{"formula": "the first transition state in the aqueous cleavage of the Si-N bond of Si(OPO(OH)2)(OH)2-NHSiH3 (a cluster model of nitride in phosphoric acid) by H3PO4 with H3O⁺", "case": "3 further explicit waters, etchant at 1 mol/L, its parts already together, associative path; at this point: Si-O forms and H transfer", "xc": "B3LYP-D4/C-PCM", "Si–N distance to the leaving group [angstrom]": 1.852, "absolute value of the imaginary frequency [cm^-1]": 63, "silicon–oxygen separation along the forming bond [angstrom]": 2.509, "forming bond–leaving group bond angle [°]": 173}